formula, space group, case, theory, remark, result, lab value
orthorhombic VSi, "Amm2, #38", -0.5% uniaxial strain along [001], PBE, -, volume 13.2 Å³ per atom, -
rock-salt SiC, "Fm-3m, #225", -, PBE, -, density of states within about 0.2 eV of the Fermi level 0.126 states/eV per atom, -
rhombohedral CrFeO₃, "R-3, #148", +1.2% uniaxial strain along [0001], rigid-ion Morse (force field), -, volume 9.7 Å³ per atom, -
In5BN6, P31m, -, GFN1-xTB (tight binding), -, lowest optical phonon at the zone centre (negative if imaginary) 80.87 cm⁻¹, -
rhombohedral PdNi, "R-3m, #166", -1% biaxial strain in the (0001) plane, WC, -, "density of states within about 0.2 eV of the Fermi level 1.588 states/eV per atom; mean Fermi velocity 2.917 10⁵ m/s; spin polarisation near the Fermi level -77.73 %; largest spin moment on one atom 0.803 μB; energy relative to the unstrained cell 2.853 meV/atom; mean in-plane stress, positive in tension -3.541 GPa", -
monoclinic Ge₂Bi₂SeTe₄, "Cm, #8", -, PBEsol, without LO-TO splitting, highest zone-center phonon frequency 156 cm⁻¹, -
cubic LiPdGa₂, "Fm-3m, #225", -, PBE, -, lowest optical phonon at the zone centre (negative if imaginary) 133.7 cm⁻¹, -
Mn2Ni3Zn, P4/mmm, -, PBE, -, density of states within about 0.4 eV of the Fermi level 0.673 states/eV per atom; spin polarisation near the Fermi level -27.10 %; largest spin moment on one atom 3.418 μB, -
monoclinic Mn₂IrCo, "C2/m, #12", at 7.5 GPa, r2SCAN, not the ground state, density of states within about 0.2 eV of the Fermi level 1.098 states/eV per atom; mean Fermi velocity 2.994 10⁵ m/s; spin polarisation near the Fermi level -7.39 %; largest spin moment on one atom 2.023 μB, -
Sn3SiGe4, P-43m, +0.8% biaxial strain in the (001) plane, r2SCAN, -, density of states within about 0.2 eV of the Fermi level 0.015 states/eV per atom, -
tetragonal ordered Ba₁.₅Sr₀.₅ZrNbO₆, "I4mm, #107", -, PBE, -, calculated band gap 0.00 eV, -
ZrS₂, -, "ultrathin sheet, -0.75% uniaxial strain along a shortest lattice vector", LDA, -, mean distance to the nearest neighbour 2.524 Å; height between the outermost atoms 2.891 Å; shortest distance from Zr to its first shell of neighbours 2.524 Å; longest distance from Zr to its first shell of neighbours 2.529 Å; transverse strain in the plane 0.141 %, -
CoPd2NiGe4, Pm, -, PBE, -, density of states within about 0.2 eV of the Fermi level 0.366 states/eV per atom, -
rhombohedral ordered Sn₀.₂Ge₀.₁Si₀.₇, "R3m, #160", +3% biaxial strain in the (0001) plane, PET-OMAD-S (machine-learned potential), -, "energy relative to the unstrained cell 18.05 meV/atom; mean in-plane stress, positive in tension 4.012 GPa", -
tetragonal Ba₂SnTiO₆, "P4/mmm, #123", at 4 GPa, PBEsol, doubtful, hole mass (harmonic mean over directions) 1.138 m_e, -
monoclinic MgSiO₃, "C2/m, #12", at 6 GPa, PBE, -, density 3.380 g/cm³; mean distance to the nearest neighbour 1.701 Å; mean distance from the Mg site to its 6 nearest neighbours 2.062 Å, "MgSiO3 (orthopyroxene, Pbca) at ambient pressure: density = 3.198 g/cm³"